{"formula": "Sr6SiSn2", "sg": "P-62m, no. 189", "xc": "SCAN+rVV10", "remark": "doubtful: it includes the strain energy of another functional's geometry", "energy of formation [eV per atom]": -0.60}
{"formula": "Y3PdAg2", "sg": "P4/mmm, no. 123", "xc": "vdW-DF3-opt2", "remark": "doubtful: it includes the strain energy of another functional's geometry", "energy of formation [eV per atom]": -0.55}
{"formula": "Sn3S3Se2Te", "sg": "Cm, no. 8", "xc": "MACE-MPA-0 (machine-learned potential)", "remark": "doubtful: it includes the strain energy of another functional's geometry", "energy of formation [eV per atom]": -0.29}
{"formula": "BaPt", "sg": "P6_3/mmc, no. 194", "xc": "r2SCAN meta-GGA", "energy of formation [eV per atom]": -0.90}